Q: What does LDA give for Al7As5Sb2 (I-4m2)?
A: The calculated VBM–CBM gap is 0.97 eV.